First-principles data

LaB3O6 (P21/c) by r2SCAN -> modulus of rigidity 112 GPa, Young modulus 279 GPa
P4/nmm SmSF(001) on Fm-3m NaCl(100) by r2SCAN+rVV10 -> ideal work of separation 0.689 J m⁻², shortest distance across the interface 2.65 angstrom, interfacial dipole energy 1.78 eV
Ti₃O (P312) by r2SCAN -> misfit strain for the best symmetry-preserving match to 4H-SiC(0001) 3.9 %, minimum matching area on 4H-SiC(0001) within 2% lattice mismatch 156 Å², misfit strain for the best simple symmetry-preserving match to 4H-SiC(0001) 3.9 %, lattice mismatch strain on 4H-SiC(0001) (best simple match) 3.9 %
trigonal GeO₂(10-10)/Zr₃GeO₈(101) by r2SCAN+rVV10 with HSE06 band edges -> VBO (GeO₂ − Zr₃GeO₈) -0.597 eV, CBO (GeO₂ − Zr₃GeO₈) -0.880 eV
AlGa₃N₄(010) [wurtzite (11-20)] with a Si(111) overlayer by r2SCAN+rVV10 -> ideal work of separation 1.97 J m⁻², shortest distance across the interface 1.82 angstrom, interfacial dipole energy 0.820 eV
(10-14)-oriented ScZrN₂ surface (R-3m) by PET-MAD, on structures that it relaxed and DFT didn't (remark: on (10−14), O next to Zr, H to N and Zr) -> dissociation barrier of adsorbed H₂O (MLIP, on MLIP-relaxed structures) 0.23 eV, ETS for H₂O dissociation (relaxed and evaluated with an ML potential) -0.47 eV
CaO(100) with an InGaN₂(010) [wurtzite (10-10)] overlayer by r2SCAN+rVV10 -> ideal work of separation 1.10 J m⁻², shortest distance across the interface 1.99 angstrom, interfacial dipole energy 2.22 eV
InGaN₂(100) [wurtzite (11-20)] with a NdCd(110) overlayer by r2SCAN+rVV10 -> shortest distance across the interface 2.21 angstrom, interfacial dipole energy -0.763 eV
I-42d CuGaS2(110) on F-43m CdTe(110) by r2SCAN+rVV10 with HSE06 band edges -> VBO (CuGaS₂ − CdTe) -0.232 eV, CBO (CuGaS₂ − CdTe) 0.660 eV
KAuO₂(011) with an Al(111) overlayer, lattice match 2 by r2SCAN+rVV10 -> shortest distance across the interface 1.71 angstrom, interfacial dipole energy 0.134 eV
SrTiO₃(100) with a BeSe(110) overlayer by r2SCAN+rVV10 -> ideal work of separation 0.526 J m⁻², shortest distance across the interface 1.51 angstrom, interfacial dipole energy 0.593 eV
InP–InAs heterointerface (substrate: InP(001)) by HSE06+SOC -> CBO (InAs − InP) -0.485 eV, VBO (InP − InAs) -0.581 eV, calculated bandgap of InP 1.38 eV, calculated bandgap of InAs 0.319 eV; vs observed: the interface of InP with InAs: conduction band offset 0.5 eV (InP's edge is the higher)
F-43m BN(110) on P-3m1 CaO2H2(0001) by r2SCAN+rVV10 with HSE06 band edges -> VBO (BN − CaO₂H₂) -1.46 eV, CBO (BN − CaO₂H₂) -1.82 eV
Fm-3m BaSe(100) on P-3m1 SnS2(0001) by r2SCAN+rVV10 -> ideal work of separation 0.375 J m⁻², shortest distance across the interface 3.43 angstrom, interfacial dipole energy -0.761 eV
AlInN₂(100) [wurtzite (11-20)] contacted by NiB(110) by r2SCAN+rVV10 with HSE06 band edges (remark: this method failed a lab check: a barrier's change between two metals on one substrate) -> φBn 0.323 eV, φBp 2.19 eV
CdZnTe₂(100) [zincblende (110)] with a MgPSe₃(0001) overlayer by r2SCAN+rVV10 -> ideal work of separation 0.181 J m⁻², shortest distance across the interface 3.73 angstrom, interfacial dipole energy -0.0796 eV